[r²SCAN] amorphous oxide of Ga and Zn in the atomic ratio 1:1, O atom (bonded to 1 Ga and 3 Zn; 2.82 Å from the defect) at interstitial H (charge -1; as H on metal; nearest metals Zn at 1.6 Å, Zn at 2.0 Å, Zn at 3.2 Å, Ga at 3.2 Å and Zn at 3.5 Å) (remark: not checked against measurements; a learned potential made the glass; usually not the lowest form at this charge; without the cell's charged background, about 0.2 eV higher per unit of positive charge; with the core hole its sign may differ): initial-state O 1s binding-energy shift (relative to its element's mean in the defect-free film) = -0.23 eV, initial-state O 1s binding-energy shift (relative to the same atom without the defect) = -0.24 eV